First-principles data

crystal, space group, system, theory, remark, result
V4CrFe3O16, P2/m, "double counting: following, bands: pbesol, kelvin: 600, wavelength: 633", PBEsol+DMFT at 600 K with no U on the anions, -, "reflectivity at 633 nm (DMFT) 20 %; DMFT-calculated linear absorption coefficient for 633 nm light 3.1 per μm; threshold energy hν for an absorption coefficient of 5 per μm (insulator, DMFT) 2.4 eV; DMFT solar absorptance of an insulating film 200 nm thick 33 %"
V4Ni2O9, Cc, "double counting: fixed, kelvin: 600, wavelength: 633", r²SCAN+DMFT at 600 K with a fixed double counting and with a U on the anions, "as a metal, which may be false", reflectivity at 633 nm (DMFT) 12 %
Fe9O10, P-1, "u: 5.0, double counting: following, bands: pbesol, kelvin: 600, wavelength: 633", PBEsol+DMFT at 600 K with U = 5 eV and no U on the anions, with a gap that is probably too wide, "reflectivity at 633 nm (DMFT) 16 %; DMFT-calculated linear absorption coefficient for 633 nm light 2.8 per μm; threshold energy hν for an absorption coefficient of 5 per μm (insulator, DMFT) 2.5 eV; DMFT solar absorptance of an insulating film 200 nm thick 30.5 %"
HfVO4, P2/c, "double counting: following, bands: r2scan, kelvin: 600, wavelength: 633", r²SCAN+DMFT at 600 K with no U on the anions, -, "reflectivity at 633 nm (DMFT) 18 %; DMFT-calculated linear absorption coefficient for 633 nm light 2.1 per μm; threshold energy hν for an absorption coefficient of 5 per μm (insulator, DMFT) 3.3 eV; DMFT solar absorptance of an insulating film 200 nm thick 27 %"